Calculated properties

Within r2SCAN+rVV10, AlCl6Cs2Rb in Fm-3m is found to have a volume of 30.9 Å³/atom.

Within vdW-DF-cx, BaCdSTe in Cmc21 is found to have a net magnetic moment μ of 0.00 μB per atom.

AlHO2Sr in Ima2 was studied in r2SCAN, for one domain at 0 K, where its absolute value of the piezoelectric charge constant d33 along the c axis equals 15.3 pC/N.

AlNbO6PbSr in F-43m was studied in r2SCAN, where its calculated Eg (direct) equals 3.51 eV.

Within r2SCAN, B6NaTaW in P-6m2 is found to have a volume of 9.0 Å³/atom.

Within r2SCAN, of the electrons alone, at long wavelengths, Bi13O20 in R3 is found to have a refractive index n of 2.461 and a n_max − n_min of 0.006.

RbAgTa2O6 in Fm-3m was studied in r2SCAN, where its ε∞ equals 5.46, its lowest optical phonon frequency equals -74 cm-1 and its maximum zone-center phonon frequency with LO-TO splitting equals 921 cm-1.

Li5Na3O8Si2 in C2/c was studied in r2SCAN (remark: without LO-TO splitting), where its highest-frequency Γ mode without LO–TO splitting equals 986 cm-1.

Within r2SCAN+rVV10, Br6CuRb2Rh in I4 (remark: without LO-TO splitting) is found to have a highest-frequency Γ mode without LO–TO splitting of 228 cm-1.

Within r2SCAN+rVV10, CaHgMnP2 in P21/m is found to have a volume of 20.7 Å³/atom.

Hf6RuSb2 in P-62m was studied in isotropic Eliashberg theory in r2SCAN, where its isotropic Eliashberg Tc (r2SCAN) equals 3.0 K.

ErISe in Pmmn was studied in r2SCAN+rVV10, where its ΔEf equals -1.94 eV per atom.

AlGaGe2Te2 in R3m was studied in HSE06, where its calculated Eg (direct) equals 1.26 eV, its density equals 4.64 g/cm^3 and its signed distance to the hull of all other phases (positive above) equals 0 meV atom⁻¹.

Within r2SCAN+rVV10, AuCs2I6Lu in Fm-3m is found to have a ΔEf of -1.28 eV per atom.

2H-BaNiO3 in P63/mmc was studied in HSE06, where its calculated bandgap energy equals 3.26 eV.

Within DD-r2SCANH with spin-orbit coupling, defect chalcopyrite Al2HgS4 is found to have a calculated bandgap energy of 3.70 eV.